{"formula": "tetragonal Pb4SSe4Sn (100) surface", "sg": "I4/m", "case": "4.8 Å slab", "xc": "N12-SX", "VBM depth below vacuum [eV]": 4.52}
{"formula": "trigonal AsGa2In2P3 (11-20) surface", "sg": "P3m1", "case": "4.0 Å slab", "xc": "r²SCAN+D3(BJ)", "VBM depth below vacuum [eV]": 5.83}
{"formula": "ZrTiI4", "case": "sheet", "xc": "HSE", "VBM depth below vacuum [eV]": 4.29}
{"formula": "tetragonal Mo2O6V (001) surface", "sg": "P42/mnm", "case": "4.2 Å slab", "xc": "r²SCAN", "VBM depth below vacuum [eV]": 5.15}
{"formula": "rhombohedral CaN2Sn (11-20) surface", "sg": "R-3m", "case": "13.2 Å slab", "xc": "HSE", "VBM depth below vacuum [eV]": 4.38}
{"formula": "monoclinic Ga2Ge2O7 (010) surface", "sg": "C2/m", "case": "4.3 Å slab", "xc": "HSE12", "VBM depth below vacuum [eV]": 8.03}
{"formula": "SrGeN2", "sg": "I-42d", "case": "(110) surface, 4.0 Å film", "xc": "GGA-PBEsol", "VBM depth below vacuum [eV]": 3.86}
{"formula": "MgGaNO", "sg": "Pca21", "case": "(100) surface, 5.6 Å film", "xc": "LDA", "VBM depth below vacuum [eV]": 5.35}
{"formula": "tetragonal Cl4Th (101) surface", "sg": "I41/a", "case": "11.5 Å slab", "xc": "HSE", "VBM depth below vacuum [eV]": 9.19}
{"formula": "rhombohedral CdSe2Te2Zn3 (11-20) surface", "sg": "R3m", "case": "4.2 Å slab", "xc": "vdW-DF3-opt1", "VBM depth below vacuum [eV]": 5.74}
{"formula": "rhombohedral CdHg2MgTe4 (11-20) surface", "sg": "R3m", "case": "6.9 Å slab", "xc": "GGA-PBEsol", "VBM depth below vacuum [eV]": 5.13}
{"formula": "tetragonal AgCl2Cs (100) surface", "sg": "P4/nmm", "case": "12.4 Å slab", "xc": "r²SCAN+D4", "VBM depth below vacuum [eV]": 5.41}